Simulation summary

cubic K2Se (110)/cubic RbH (100) by r2SCAN+rVV10 -> work of separation 0.23 J m-2, d_min (film–substrate) 2.80 angstrom, interface dipole (ID) 0.62 eV
SiC (110) (F-43m)/rhombohedral MnTiO3 (10-14) interface by r2SCAN+rVV10 with HSE06 band edges -> valence band offset of SiC with respect to MnTiO3 0.98 eV, conduction band offset of SiC with respect to MnTiO3 -0.16 eV
RuAl (110)–CaF2 (111) (fluorite structure) interface by r2SCAN+rVV10 with HSE06 band edges -> electron barrier height 3.71 eV
P63/mmc Nb2AlC(0001) on Fdd2 Sr3P4(100) by r2SCAN+rVV10 with HSE06 band edges (remark: this method failed a lab check: a barrier's change between two metals on one substrate) -> electron barrier height 0.51 eV, hole barrier height 0.99 eV